First-principles data

Q: What does PET-MAD-S 1.6 (machine-learned potential) give for rhombohedral MgCN$_{2}$ (magnesium carbodiimide) (space group R$\bar{3}$m)?
A: The volume is 11 Å³ per atom.

Q: What does r2SCAN meta-GGA give for rhombohedral CaCu$_{4}$P$_{2}$ (space group R$\bar{3}$m) (biaxially strained by -0.5% in the (0001) plane)?
A: The lattice constant a is 3.974 Å, the lattice constant c is 22.45 Å, the density is 5.780 g/cm³, the mean distance to the nearest neighbour is 2.418 Å, the shortest distance from P to its first shell of neighbours is 2.313 Å and the longest distance from P to its first shell of neighbours is 2.349 Å.

Task: estimate the r2SCAN meta-GGA result for orthorhombic Cs$_{4}$Cu$_{3}$Ag (space group Pmm2) (biaxially strained by -1% in the (001) plane).
Answer: energy relative to the unstrained cell 0.514 meV/atom and mean in-plane stress, positive in tension -0.213 GPa

Task: estimate the HISS result for tetragonal YScIn$_{2}$N$_{4}$ (space group P4mm).
Answer: calculated band gap 2.1 eV

Task: estimate the TASK result for InCdF3 (space group Pm-3m) (on the lattice of InZnF3).
Answer: calculated smallest direct gap 4.512 eV

Task: estimate the GGA-PBEsol result for monoclinic TiAg$_{2}$In (space group P2/m) (in the unit cell of ZrAg$_{2}$In).
Answer: calculated band gap 0.0 eV

Task: estimate the HSE06 hybrid DFT result for tetragonal Ta$_{7}$Ir (space group I4/mmm).
Answer: elastic constant C33 323.3 GPa, elastic constant C44 94.09 GPa, Poisson's ratio (Hill average) 0.328, longitudinal speed of sound in a polycrystal 4.460 km/s, transverse speed of sound in a polycrystal 2.257 km/s and elastic Debye temperature 291.1 K

Q: What does GGA-PBEsol give for tetragonal AgPd (space group P4/nmm) (4/4 SL)?
A: The resistivity from phonons at 300 K (in the basal plane) is 9.505 μΩ cm, the resistivity from phonons at 300 K (along c) is 14.92 μΩ cm, the electron-phonon coupling constant λ is 0.367 and the electrons' mean free path at 300 K is 14.77 nm.